crystal	symmetry	functional	total magnetic moment per atom [μB/atom]
TlBiO₂	C2/c	r2SCAN+rVV10	0.0
marcasite OsN₂	-	r2SCAN	0.0